- Si(110) surface with its remaining dangling bonds terminated by H, reaction CH3* + H* → CH4(g) (recombinative desorption) at two top atoms that surface each other across a trough (Si-CH3 and Si-H), 1.25 nm² cell: transition-state theory on rev-vdW-DF2//r²SCAN+rVV10 (remark: r2SCAN+rVV10 missed its lab check on barriers) log10 k (s⁻¹) for barrier crossing from the initial state of the path, 400 °C -6.9, log10 k (s⁻¹) for barrier crossing from the initial state of the path, 600 °C -2.2, log10 k (s⁻¹) for barrier crossing from the initial state of the path, 800 °C 0.7, log10 k (s⁻¹) for barrier crossing from the initial state of the path, 1000 °C 2.7